HCN adsorbed on Rh(111) | detailed balance with unit sticking on rev-vdW-DF2 (remark: this method missed its lab check on binding energies) | lg(k$_{des}$/s⁻¹) at T = 200 °C: 0.9 | lg(k$_{des}$/s⁻¹) at T = 300 °C: 3.6 | lg(k$_{des}$/s⁻¹) at T = 400 °C: 5.5
surface-bound MoI$_{4}$ on silicon-terminated tetragonal MoSi$_{2}$(112) | detailed balance with unit sticking on rev-vdW-DF2 (remark: this method missed its lab check on binding energies; some starts fell apart, so it may be short-lived) | lg(k$_{des}$/s⁻¹) at T = 200 °C: -17.4 | lg(k$_{des}$/s⁻¹) at T = 300 °C: -11.3 | lg(k$_{des}$/s⁻¹) at T = 400 °C: -6.9
SiH3F adsorbed on Si-terminated PtSi(011) (axes b < a < c) | detailed balance with unit sticking on optB88-vdW//rev-vdW-DF2 (remark: the same calculation in rev-vdW-DF2 missed its lab check on binding energies) | lg(k$_{des}$/s⁻¹) at T = 200 °C: 11.8 | lg(k$_{des}$/s⁻¹) at T = 300 °C: 12.2 | lg(k$_{des}$/s⁻¹) at T = 400 °C: 12.5
SiCl3OCH(CH3)2 adsorbed on Si/Ti-terminated Ti5Si3(0001) | detailed balance with unit sticking on r2SCAN+rVV10//rev-vdW-DF2 (remark: the same calculation in rev-vdW-DF2 missed its lab check on binding energies; run without spin, with rev-vdW-DF2's change with spin added; the program warned about an electronic state; some starts fell apart, so it may be short-lived) | lg(k$_{des}$/s⁻¹) at T = 200 °C: -8.6 | lg(k$_{des}$/s⁻¹) at T = 300 °C: -4.0 | lg(k$_{des}$/s⁻¹) at T = 400 °C: -0.8
AlH$_{2}$Br on Al-terminated gamma-TiAl(110) | detailed balance with unit sticking on RPBE//rev-vdW-DF2 (remark: the same calculation in rev-vdW-DF2 missed its lab check on binding energies; a bond is so stretched that an adsorbate may be little more than its pieces) | lg(k$_{des}$/s⁻¹) at T = 200 °C: 0.9 | lg(k$_{des}$/s⁻¹) at T = 300 °C: 3.7 | lg(k$_{des}$/s⁻¹) at T = 400 °C: 5.7
H$_{2}$O/NiAl(110) with mixed Al/Ni termination | detailed balance with unit sticking on r2SCAN+rVV10//rev-vdW-DF2 (remark: the same calculation in rev-vdW-DF2 missed its lab check on binding energies) | lg(k$_{des}$/s⁻¹) at T = 200 °C: 8.9 | lg(k$_{des}$/s⁻¹) at T = 300 °C: 9.9 | lg(k$_{des}$/s⁻¹) at T = 400 °C: 10.6
Al(N(CH3)2)2(iPr-amd) adsorbed on Al-terminated θ-CuAl2(001), iPr-amd: N,N'-diisopropylacetamidinate | detailed balance with unit sticking on optB88-vdW//rev-vdW-DF2 (remark: the same calculation in rev-vdW-DF2 missed its lab check on binding energies) | lg(k$_{des}$/s⁻¹) at T = 200 °C: -1.5 | lg(k$_{des}$/s⁻¹) at T = 300 °C: 2.6 | lg(k$_{des}$/s⁻¹) at T = 400 °C: 5.5
O$_{2}$/Ru(10$\bar{1}$5) adsorption system | detailed balance with unit sticking on rev-vdW-DF2 (remark: this method missed its lab check on binding energies; some starts fell apart, so it may be short-lived) | lg(k$_{des}$/s⁻¹) at T = 200 °C: -13.4 | lg(k$_{des}$/s⁻¹) at T = 300 °C: -8.3 | lg(k$_{des}$/s⁻¹) at T = 400 °C: -4.7
C$_{6}$H$_{6}$/Mo(111) adsorption system | detailed balance with unit sticking on optB88-vdW//rev-vdW-DF2 (remark: the same calculation in rev-vdW-DF2 missed its lab check on binding energies) | lg(k$_{des}$/s⁻¹) at T = 200 °C: -3.0 | lg(k$_{des}$/s⁻¹) at T = 300 °C: 0.4 | lg(k$_{des}$/s⁻¹) at T = 400 °C: 2.8
adsorbed CH$_{3}$ on Al-terminated Al$_{3}$Ti(110) | detailed balance with unit sticking on optB88-vdW//rev-vdW-DF2 (remark: the same calculation in rev-vdW-DF2 missed its lab check on binding energies) | lg(k$_{des}$/s⁻¹) at T = 200 °C: -4.4 | lg(k$_{des}$/s⁻¹) at T = 300 °C: -1.0 | lg(k$_{des}$/s⁻¹) at T = 400 °C: 1.3
Ti(N(CH3)2)4 adsorbed on Si-terminated C49-TiSi2(021) (axes a < c < b) | detailed balance with unit sticking on r2SCAN+rVV10//rev-vdW-DF2 (remark: the same calculation in rev-vdW-DF2 missed its lab check on binding energies) | lg(k$_{des}$/s⁻¹) at T = 200 °C: 3.0 | lg(k$_{des}$/s⁻¹) at T = 300 °C: 6.6 | lg(k$_{des}$/s⁻¹) at T = 400 °C: 9.0
adsorbed CH$_{3}$NH$_{2}$ on the silicon-terminated (210) surface of HfSi (indexed with b < c < a) | detailed balance with unit sticking on r2SCAN+rVV10//rev-vdW-DF2 (remark: the same calculation in rev-vdW-DF2 missed its lab check on binding energies) | lg(k$_{des}$/s⁻¹) at T = 200 °C: 0.3 | lg(k$_{des}$/s⁻¹) at T = 300 °C: 3.0 | lg(k$_{des}$/s⁻¹) at T = 400 °C: 4.9
Cl(ads) as an atomic adsorbate on Si-terminated Mo$_{3}$Si(110) | detailed balance with unit sticking on RPBE//rev-vdW-DF2 (remark: the same calculation in rev-vdW-DF2 missed its lab check on binding energies) | lg(k$_{des}$/s⁻¹) at T = 200 °C: -16.0 | lg(k$_{des}$/s⁻¹) at T = 300 °C: -10.7 | lg(k$_{des}$/s⁻¹) at T = 400 °C: -7.1
adsorbed Si$_{2}$H$_{6}$ on Si-terminated TaSi$_{2}$(10$\bar{1}$2) | detailed balance with unit sticking on r2SCAN+rVV10//rev-vdW-DF2 (remark: the same calculation in rev-vdW-DF2 missed its lab check on binding energies; an adsorbate has partly split) | lg(k$_{des}$/s⁻¹) at T = 200 °C: 0.9 | lg(k$_{des}$/s⁻¹) at T = 300 °C: 3.8 | lg(k$_{des}$/s⁻¹) at T = 400 °C: 5.8
CH$_{3}$Cl/RhAl(110) with mixed Al/Rh termination | detailed balance with unit sticking on optB88-vdW//rev-vdW-DF2 (remark: the same calculation in rev-vdW-DF2 missed its lab check on binding energies) | lg(k$_{des}$/s⁻¹) at T = 200 °C: 10.5 | lg(k$_{des}$/s⁻¹) at T = 300 °C: 11.2 | lg(k$_{des}$/s⁻¹) at T = 400 °C: 11.6
CH$_{3}$CCC(CH$_{3}$)O/CoSi$_{2}$(110) with mixed Co/Si termination | detailed balance with unit sticking on rev-vdW-DF2 (remark: this method missed its lab check on binding energies) | lg(k$_{des}$/s⁻¹) at T = 200 °C: -12.3 | lg(k$_{des}$/s⁻¹) at T = 300 °C: -6.6 | lg(k$_{des}$/s⁻¹) at T = 400 °C: -2.7
CO$_{2}$/Co(0001) adsorption system | detailed balance with unit sticking on optB88-vdW//rev-vdW-DF2 (remark: the same calculation in rev-vdW-DF2 missed its lab check on binding energies) | lg(k$_{des}$/s⁻¹) at T = 200 °C: 11.9 | lg(k$_{des}$/s⁻¹) at T = 300 °C: 12.1 | lg(k$_{des}$/s⁻¹) at T = 400 °C: 12.3
CH3F adsorbed on Si-terminated MnP-type RhSi(011) (axes b < a < c) | detailed balance with unit sticking on r2SCAN+rVV10//rev-vdW-DF2 (remark: the same calculation in rev-vdW-DF2 missed its lab check on binding energies) | lg(k$_{des}$/s⁻¹) at T = 200 °C: 11.1 | lg(k$_{des}$/s⁻¹) at T = 300 °C: 11.6 | lg(k$_{des}$/s⁻¹) at T = 400 °C: 11.9
surface-bound WCl$_{3}$ on silicon-terminated tetragonal WSi$_{2}$(112) | detailed balance with unit sticking on r2SCAN+rVV10//rev-vdW-DF2 (remark: the same calculation in rev-vdW-DF2 missed its lab check on binding energies) | lg(k$_{des}$/s⁻¹) at T = 200 °C: -37.9 | lg(k$_{des}$/s⁻¹) at T = 300 °C: -28.2 | lg(k$_{des}$/s⁻¹) at T = 400 °C: -21.4
CH3CCH adsorbed on Si-terminated NiSi2(111) | detailed balance with unit sticking on r2SCAN+rVV10//rev-vdW-DF2 (remark: the same calculation in rev-vdW-DF2 missed its lab check on binding energies) | lg(k$_{des}$/s⁻¹) at T = 200 °C: -2.9 | lg(k$_{des}$/s⁻¹) at T = 300 °C: 0.7 | lg(k$_{des}$/s⁻¹) at T = 400 °C: 3.2
AlH2(CH3) adsorbed on Al-terminated RuAl(100) | detailed balance with unit sticking on RPBE//rev-vdW-DF2 (remark: the same calculation in rev-vdW-DF2 missed its lab check on binding energies) | lg(k$_{des}$/s⁻¹) at T = 200 °C: -1.6 | lg(k$_{des}$/s⁻¹) at T = 300 °C: 1.8 | lg(k$_{des}$/s⁻¹) at T = 400 °C: 4.1
Ni(Me-amd)2 adsorbed on Ni-terminated δ-Ni2Si(100) (axes b < a < c), Me-amd: N,N'-dimethylacetamidinate | detailed balance with unit sticking on RPBE//rev-vdW-DF2 (remark: the same calculation in rev-vdW-DF2 missed its lab check on binding energies) | lg(k$_{des}$/s⁻¹) at T = 200 °C: 2.0 | lg(k$_{des}$/s⁻¹) at T = 300 °C: 5.3 | lg(k$_{des}$/s⁻¹) at T = 400 °C: 7.7
CH3NCH2 adsorbed on Si-terminated ZrSi2(021) (axes c < a < b) | detailed balance with unit sticking on r2SCAN+rVV10//rev-vdW-DF2 (remark: the same calculation in rev-vdW-DF2 missed its lab check on binding energies) | lg(k$_{des}$/s⁻¹) at T = 200 °C: -2.1 | lg(k$_{des}$/s⁻¹) at T = 300 °C: 1.5 | lg(k$_{des}$/s⁻¹) at T = 400 °C: 3.9
Ir(111)-adsorbed Si(CH$_{3}$)$_{3}$(N(C(CH$_{3}$)(NCH$_{3}$))(CH$_{3}$)) | detailed balance with unit sticking on r2SCAN+rVV10//rev-vdW-DF2 (remark: the same calculation in rev-vdW-DF2 missed its lab check on binding energies) | lg(k$_{des}$/s⁻¹) at T = 200 °C: -3.4 | lg(k$_{des}$/s⁻¹) at T = 300 °C: 1.0 | lg(k$_{des}$/s⁻¹) at T = 400 °C: 4.2